First-principles data

| Formula | Space group | Theory | Enthalpy of formation [eV/atom] |
|---|---|---|---|
| Al3GaSn4Te4 | Pm | r2SCAN+D3(BJ) | -0.24 |